Computed values

1. BaSb2S4 in P21/c: HSE06 hybrid DFT high-frequency relative permittivity 7.37, index of refraction 2.72, birefringence 0.380, normal-incidence reflectance below the band gap 0.213, α_el 30.1 Å³ per formula unit
2. Cs2AgF4 in Cmce: HSE06 hybrid DFT high-frequency relative permittivity 2.66, index of refraction 1.63, birefringence 0.025, normal-incidence reflectance below the band gap 0.057, α_el 12.6 Å³ per formula unit
3. HgAg₄Si₂S₇ in Cc: HSE06 hybrid DFT high-frequency relative permittivity 5.87, index of refraction 2.42, birefringence 0.106, normal-incidence reflectance below the band gap 0.173, α_el 45.1 Å³ per formula unit
4. Mg2C3 in Pnnm: HSE06 hybrid DFT high-frequency relative permittivity 5.09, index of refraction 2.26, birefringence 0.719, normal-incidence reflectance below the band gap 0.149, α_el 8.62 Å³ per formula unit
5. BiK₃As₆Se₁₂ in P3̄: r2SCAN and r2SCAN+rVV10 high-frequency relative permittivity 7.52, ionic part of the relative permittivity 6.04, index of refraction 2.74, birefringence 0.628, normal-incidence reflectance below the band gap 0.217, α_el 103 Å³ per formula unit
6. CaMnSi2O6 in C2/c: PBEsol+U high-frequency relative permittivity 3.26, ionic part of the relative permittivity 6.30, index of refraction 1.81, birefringence 0.047, normal-incidence reflectance below the band gap 0.083, α_el 11.9 Å³ per formula unit; vs measured: refractive index 1.719 (johannsenite, at 589 nm, middle principal value)
7. Ti₂Rb₃Cl₉ in Cmc2₁: HSE06 hybrid DFT high-frequency relative permittivity 2.97, index of refraction 1.72, birefringence 0.067, normal-incidence reflectance below the band gap 0.070, α_el 35.6 Å³ per formula unit
8. InSnF3 in Cmcm: HSE06 hybrid DFT high-frequency relative permittivity 4.26, index of refraction 2.07, birefringence 0.176, normal-incidence reflectance below the band gap 0.121, α_el 11.5 Å³ per formula unit